Calculated properties

1. InAlS3 (Cmc21): r2SCAN+rVV10 and r2SCAN (remark: signs depend on the cell's orientation) piezoelectric stress constant (e15) -0.67 C m⁻², piezoelectric stress constant (e24) -0.13 C m⁻², piezoelectric stress constant (e31) -0.62 C m⁻², piezoelectric stress constant (e32) -0.15 C m⁻², piezoelectric stress constant (e33) 0.22 C m⁻²
2. CeHf7O16 (P1): r²SCAN (remark: signs depend on the cell's orientation) piezoelectric stress constant (e21) -1.34 C m⁻², piezoelectric stress constant (e22) -1.04 C m⁻², piezoelectric stress constant (e23) -1.67 C m⁻², piezoelectric stress constant (e24) 0.14 C m⁻², piezoelectric stress constant (e25) 0.10 C m⁻², piezoelectric stress constant (e26) 0.12 C m⁻²
3. HfNb(PO4)3 (R3c): r²SCAN (remark: signs depend on the cell's orientation) piezoelectric stress constant (e15) 0.01 C m⁻², piezoelectric stress constant (e22) 0.06 C m⁻², piezoelectric stress constant (e31) 0.06 C m⁻², piezoelectric stress constant (e33) -0.04 C m⁻²
4. CoGa2S4 (I-4): r2SCAN and PBEsol+U (remark: signs depend on the cell's orientation) piezoelectric stress constant (e14) 0.00 C m⁻², piezoelectric stress constant (e15) 0.09 C m⁻², piezoelectric stress constant (e31) 0.04 C m⁻², piezoelectric stress constant (e36) -0.05 C m⁻²